Calculated properties

crystal; case; theory; remark; result
hexagonal wurtzite Al0.67Sc0.33N(0001) slab between the Co-terminated (001) surfaces of two CoAl electrodes shorted together; 8 cation planes thick, ordered alloy with zigzag chains of the rarer cation, CsCl-type CoAl strained to fit the film, abrupt single-domain model, at the interface that the polarization points away from; r2SCAN+rVV10; not checked against measurements; "2D density of Sc(film)···Co(electrode) close contacts 12.1 per nm²; minimum Sc(film)–Co(electrode) interatomic distance d_min 2.59 Å; ⟨d⟩ of Sc(film)–Co(electrode) contacts 2.96 Å; 2D density of Sc(film)···Al(electrode) close contacts 1.2 per nm²; minimum Sc(film)–Al(electrode) interatomic distance d_min 3.44 Å; ⟨d⟩ of Sc(film)–Al(electrode) contacts 3.44 Å"
a shorted capacitor of wurtzite Al0.75Sc0.25N (0001) between Co(0001) electrodes; 8 cation planes thick, ordered alloy with zigzag chains of the rarer cation, hcp Co strained to fit the film, abrupt single-domain model, at the interface that the polarization points away from; r2SCAN+rVV10; "not checked against measurements; an electrode reconstructed"; "2D density of Sc(film)···Co(electrode) close contacts 11.1 per nm²; minimum Sc(film)–Co(electrode) interatomic distance d_min 2.70 Å; ⟨d⟩ of Sc(film)–Co(electrode) contacts 2.97 Å"